Calculated properties

At the r2SCAN+rVV10 level, CdMg3S3Se in R3m shows a hole mass (harmonic mean over directions) of 0.575 m_e.
At the TASK level, CuHg2AlSe4 in I-4 shows a hole mass (harmonic mean over directions) of 0.247 m_e.
At the TASK level, In4GaAl3Sb8 in P-4m2 shows a hole mass (harmonic mean over directions) of 0.138 m_e.
At the PBEsol level, Ca4TeSeF4 in Cmmm (remark: doubtful: it relaxed to a cell whose proportions differ from the given one's by over 8%) shows a hole mass (harmonic mean over directions) of 0.583 m_e, a shear modulus (Hill average) of 29.27 GPa, a Young's modulus (Hill average) of 75.79 GPa, a highest zone-centre vibration of the computed cell of 370.5 cm⁻¹, an energy of mixing from Ca2TeF2 and Ca2SeF2 in the I4/mmm structure of 8.547 meV/atom and a Poisson's ratio (Hill average) of 0.295.
At the r2SCAN level, MgZrSiO5 in Cc (remark: doubtful) shows a hole mass (harmonic mean over directions) of 4.232 m_e.
At the optB88-vdW level, KMgTlF4 in I4mm shows a hole mass (harmonic mean over directions) of 1.145 m_e.
At the PBEsol level, Mg5Se4Te in R3m shows a hole mass (harmonic mean over directions) of 0.490 m_e.
According to LDA, KTlCu4Nb2S8 in Pm (remark: doubtful) has a hole mass (harmonic mean over directions) of 1.286 m_e.